Compound & Symmetry & System & Theory & Remark & Result \\
\hline
Sr3Ga3Si2TaO14 & P321 & neutral Ta-on-Ga antisite, 46-atom cell & GGA-PBEsol & doubtful: the moment doesn't fit the electron count, so bands are partly filled on this k-mesh & total magnetic moment per cell 0.993 μB; max. atomic spin moment ms 0.279 μB \\
SnSi4C2Ge3 & Cm & Bi substituting for Ge (site 3 of 3), 1 in 9 & r2SCAN meta-GGA & - & substitution energy E_sub 1.82 eV \\
Cd2 Ge1 S8 Si1 Zn2 & C2/m, monoclinic & aluminum on the germanium site, substituted fraction x = 1/4 & GGA-PBEsol & doubtful: it includes the strain energy of another functional's geometry & substitution energy E_sub -1.77 eV \\
Pt1 Se1 & P4₂/m, tetragonal & - & DFT-LDA & doubtful: it includes the strain energy of another functional's geometry & E_f -0.27 eV/atom \\
Al4PAs3 & Amm2 & neutral P-on-As antisite (site 2 of 2), 64-atom cell, from the pure elements & GGA-PBEsol & - & defect formation enthalpy ΔHf -0.28 eV \\
Al3 As2 Ga2 P3 & Imm2, orthorhombic & neutral phosphorus interstitial, supercell size: 30 atoms, reference: pure elements & MS2 & doubtful: it includes the strain energy of another functional's geometry & defect formation enthalpy ΔHf 3.17 eV \\
Ga3 In1 S2 Se2 & P3m1, trigonal & bromine on the selenium site (site 1 of 2), dopant: Br, 25% & PBE+D3(BJ) & - & average bond length at the dopant site (3 nearest neighbors) 2.760 Å; volumetric strain based on volume per atom 0.424 % \\
Al1 In1 Sb2 & P3m1, trigonal & (112̄0)-oriented surface, slab thickness = 6.7 Å & r2SCAN+D4 & doubtful: it includes the strain energy of another functional's geometry & surface formation energy 0.57 J/m² \\